Simulation summary

crystal, space group, system, method, remark, result
SnSi5CGe5, Cm, "neutral point defect Ge_Si (site 5 of 5), 36-atom simulation cell", r2SCAN+SOC, -, density of states within about 0.4 eV of the Fermi level 0.077 states/eV per atom
CsZnBr3 (001), C2/m, 5.8 Å thick layer, PBEsol, -, surface energy 0.05 J/m²
copper stannate, Pmma, -, PBEsol+DMFT, -, largest lasting moment of a d shell in the paramagnet 0.922 μB; largest instantaneous moment of a d shell 0.969 μB
Sc4BBr3Cl2 (010), C2/m, 3.6 Å thick layer, PBEsol, -, ionization potential 3.08 eV
Sc4Zr5 (110), I4/mmm, 13.5 Å thick layer, HSE06, doubtful: it includes the strain energy of another functional's geometry, surface energy 1.12 J/m²
Co3Ni5Ge8, Pm, "Sb substituting for Ge (site 2 of 8), 1 in 16", HSE06, -, substitution energy 0.32 eV
BaSrAu2AsP, C222_1, -, HSE06, -, calculated band gap 0.00 eV
TaSn4S7Se3, P3m1, "neutral point defect S_i, 45-atom cell, chemical potentials of the pure elements", LDA, doubtful: it includes the strain energy of another functional's geometry, formation energy 0.98 eV
Rb2NaRuF6, Fm-3m, "(110) surface, 6.0 Å film", r2SCAN, -, largest spin moment on one atom 0.689 μB
Nb2Rh, I4/mcm, -, SCAN+rVV10, doubtful: it includes the strain energy of another functional's geometry, formation energy -0.35 eV per atom
Pb7SnSe3Te5, P1, "point defect Na_Pb (site 2 of 7), site fraction 1/14", PBEsol, -, substitution energy -0.63 eV
HfTiGe, P4/nmm, "neutral Ti-on-Hf antisite, 24-atom cell, from the pure elements", AM05, doubtful: it includes the strain energy of another functional's geometry, formation energy 0.48 eV
V3W3Mo (100), P-1, 9.2 Å thick layer, HSE06, -, density of states within about 0.2 eV of the Fermi level 0.559 states/eV per atom
La2MnIr3, R-3m, -, PBEsol+DMFT, -, largest lasting moment of a d shell in the paramagnet 3.385 μB; largest instantaneous moment of a d shell 3.596 μB
La2Ir3Ga, R-3m, -, BEEF-vdW, -, density of states within about 0.4 eV of the Fermi level 0.553 states/eV per atom
CrB-type tantalum monoboride, -, "point defect Cl_B, 25% Cl doping", SCAN, -, density of states within about 0.4 eV of the Fermi level 0.342 states/eV per atom